DFT results

HSE06 on r²SCAN+rVV10 geometries gives TiO$_{2}$ in the rutile structure (film orientation: (001), biaxial strain: +1%, SG: I212121) (remark: not checked against measurements; its symmetry isn't settled) a calculated band gap of 3.4 eV.